Task: estimate the transition-state theory on HSE06-D3(BJ)//r2SCAN+rVV10 result for the etch step (*CH2)SiF(CH3)2 + HF(g) + H2O(g) → *CH3 + H2O(g) + SiF2(CH3)2(g) (HF breaking the last Si-C back bond, with H2O as the proton's relay) on α-cristobalite SiO2(101) slab terminated by 4.9 single Si–OH groups per nm² of surface (periodic slab with a lateral area of 1.63 nm²) (remark: r2SCAN+rVV10 missed its lab check on barriers).
Answer: log10 of the elementary-step rate constant in s⁻¹ from the adsorbed state at T = 25 °C -21.9, log10 of the elementary-step rate constant in s⁻¹ from the adsorbed state at T = 250 °C -7.3 and log10 of the elementary-step rate constant in s⁻¹ from the adsorbed state at T = 600 °C 0.5

Q: What does transition-state theory on rev-vdW-DF2//r2SCAN+rVV10 give for the reaction N-H* + BEt3 → N-BEt2* + C2H6 (first ligand exchange) on (0001) surface of β-Si3N4 covered with NH2 (6.0 nm⁻²) and NH (6.0 nm⁻²) (periodic cell with a 1.50 nm² cross section) (remark: r2SCAN+rVV10 missed its lab check on barriers)?
A: The log10 surface reaction rate constant (s⁻¹, from the adsorbed state, 100 °C) is -5.3, the log10 surface reaction rate constant (s⁻¹, from the adsorbed state, 200 °C) is -1.4, the log10 surface reaction rate constant (s⁻¹, from the adsorbed state, 300 °C) is 1.2 and the log10 surface reaction rate constant (s⁻¹, from the adsorbed state, 400 °C) is 3.0.